Within DD-PBE0 on HSE06 geometries, Siᵢ-Bi_{Si} in silicon (charge 0, spin 1/2, about Cs symmetry, nucleus: Si with 4 Si at 2.33 to 2.37 Å, 5.27 Å from the atom with the most spin, mean of 2 alike) (remark: the isotropic part lacks core polarization) is found to have a ²⁹Si isotropic hyperfine coupling constant of -22.3 MHz and a b(²⁹Si) (A∥ = a + 2b) of -1.40 MHz.

Within r2SCAN on HSE06 geometries, Oᵢ-Ti_{Si} in 4H-silicon carbide (4H polytype, charge +1, spin 1/2, on the quasi-cubic site of Si, about Cs symmetry, nucleus: Si with 4 C at 1.84 to 1.88 Å, 1.84 Å from the atom with the most spin, mean of 2 alike) (remark: the isotropic part lacks core polarization) is found to have a ²⁹Si isotropic hyperfine coupling constant of 23.0 MHz and a b(²⁹Si) (A∥ = a + 2b) of -0.74 MHz.